Simulation summary

We ran GLLB-SC on a sheet of Ge2SeTe (+3% uniaxial strain along a shortest lattice vector, other dimensions held) (remark: doubtful) and found that its hole eff. mass (directional harmonic avg.) is 0.188 mₑ.
We ran GGA-PBEsol on orthorhombic lithium copper iodide Li₃CuI₄ (Amm2, #38) and found that its hole eff. mass (directional harmonic avg.) is 0.900 mₑ, its Hill shear modulus is 6.19 GPa, its E_VRH is 16.89 GPa, its VRH Poisson's ratio is 0.364 and its longitudinal sound speed in the polycrystalline material is 2.661 km s⁻¹.
We ran r²SCAN+rVV10 on orthorhombic Sc₂PSbO₈ (Cmmm, #65) and found that its hole eff. mass (directional harmonic avg.) is 1.988 mₑ.
When rhombohedral COTe (R3m, #160) is calculated with r²SCAN+D3(BJ), the hole eff. mass (directional harmonic avg.) is 1.519 mₑ.
We ran r²SCAN on monoclinic Al₂InBAs₄ (Cm, #8) (remark: doubtful: the gap is so narrow that the bands may be inverted) and found that its hole eff. mass (directional harmonic avg.) is 0.218 mₑ.
When trigonal Sn₂As₂Se₅ (P3̄m1, #164) is calculated with r²SCAN+D3(BJ) (remark: doubtful: the gap is so narrow that the bands may be inverted), the hole eff. mass (directional harmonic avg.) is 0.102 mₑ.
When scheelite-type BaMoO4 (I41/a) is calculated with HSE (remark: doubtful), the hole eff. mass (directional harmonic avg.) is 3.366 mₑ.
We ran GGA-PBEsol on hexagonal cesium silver gold selenide Cs₆AgAuSe₂ (P6̄m2, #187) and found that its hole eff. mass (directional harmonic avg.) is 2.607 mₑ.
When orthorhombic mercury fluoride HgF₂ (Pnma, #62) is calculated with GGA-PBEsol (remark: doubtful: two programs disagree under PBEsol), the hole eff. mass (directional harmonic avg.) is 4.790 mₑ.
We ran r²SCAN on orthorhombic strontium yttrium fluoride SrYF₅ (Immm, #71) (remark: doubtful) and found that its hole eff. mass (directional harmonic avg.) is 6.902 mₑ.
When tetragonal Ge₂OF₂ (P4₂/nmc, #137) is calculated with DFT-LDA, the hole eff. mass (directional harmonic avg.) is 0.854 mₑ.
We ran GGA-PBEsol on karrooite (MgTi2O5) (Cmcm) (+0.8% biaxial strain in the (010) plane) (remark: doubtful) and found that its hole eff. mass (directional harmonic avg.) is 1.078 mₑ.